{"compound": "K₂Na₂IrO₄", "space_group": "P2₁/c", "method": "r2SCAN", "incompressibility [GPa]": 51}
{"compound": "Ca₂CrO₄Cl", "space_group": "Pbcm", "method": "r2SCAN+U", "incompressibility [GPa]": 64}
{"compound": "La₂MgPt₃Ge₄", "space_group": "P-4m2", "method": "r2SCAN", "incompressibility [GPa]": 117}
{"compound": "Ca₂Rh₃IrSb₄", "space_group": "P-4m2", "method": "r2SCAN", "incompressibility [GPa]": 106}
{"compound": "La₂PtIn₈", "space_group": "P4/mmm", "method": "r2SCAN", "incompressibility [GPa]": 65}
{"compound": "Sr₂MnO₃F", "space_group": "P4/nmm", "method": "r2SCAN+U", "incompressibility [GPa]": 116}
{"compound": "Mn (manganese)", "space_group": "Cmcm", "method": "r2SCAN", "incompressibility [GPa]": 71, "experimental value": "Mn (α, I-43m): bulk modulus = 120 GPa"}
{"compound": "Nb₂FeRuSb₂", "space_group": "Pm", "method": "r2SCAN", "incompressibility [GPa]": 179}
{"compound": "Hf6PtAu", "space_group": "Pm-3", "method": "r2SCAN", "incompressibility [GPa]": 144}
{"compound": "Sc2AsS", "space_group": "P63/mmc", "method": "r2SCAN", "incompressibility [GPa]": 96}
{"compound": "Ir3Si5", "space_group": "P21/c", "method": "r2SCAN", "incompressibility [GPa]": 203}
{"compound": "ScMgAu₂Ga₂", "space_group": "P-3m1", "method": "r2SCAN", "incompressibility [GPa]": 92}